DFT results

- TiV3O8 (Cmmm), N substituting for O (site 1 of 3), 1 in 16: PBE lattice constant a 6.443 angstrom, b 6.702 angstrom, unit-cell edge length c 5.776 angstrom, mean dopant–neighbour distance over the 3 closest atoms 1.894 angstrom, volumetric strain based on volume per atom 2.564 %
- Cd3HgMgSe5 (Cm): r2SCAN m_e* 0.10 m0
- Ga4Se3S, sheet: PET-MAD-S 1.6 (machine-learned potential) (remark: doubtful: the cell and its end members may not have kept one structure) alloy formation energy referenced to the corresponding GaS and GaSe sheets 4.539 meV/atom
- (100)-oriented CoCuAl2 surface (No. 31), 4.1 Å thick layer: PBEsol E_vac − E_F 4.63 eV
- scheelite-type HfSiO4: PBE calculated bandgap energy 4.85 eV; vs observed: HfSiO4 (amorphous): band gap = 6.0 eV
- MoCr2Ge6 (No. 21): PBE (remark: doubtful: the gap is so narrow that the bands may be crossed or inverted) calculated smallest direct gap 0.145 eV
- Y2BiNbO7 (No. 74): HSE06@PBE calculated bandgap energy 3.19 eV
- (010)-oriented TaMo surface (No. 65), 6.9 Å thick layer: PBEsol E_vac − E_F 4.84 eV
- CoAl, (100) film, about 8 Å thick (on the ordered crystal's own axes), with Ga for the outermost Al: LDA net spin moment 0.31 Bohr magnetons per atom
- zinc-blende SiGe: PET-OMAD-S (machine-learned potential) formation enthalpy 0.01 eV per atom
- Ga4In4As3PSb4 (No. 156): PET-OMat-S+D3(BJ) (machine-learned potential) average volume per atom 28.3 Å³ per atom
- (11-20)-oriented PdNi surface (No. 166), 6.7 Å thick layer: PBEsol (remark: doubtful: it includes the strain energy of another functional's geometry) surface energy per unit area 2.02 J m-2